Computed values

## Ru2TiV [Fm-3m, no. 225]
DFT-r2SCAN results
ΔHf: -0.55 eV/atom

## TbNbO4 [C2/c]
DFT-HSE06 results
remark: 4f levels left out
calculated smallest direct gap: 5.38 eV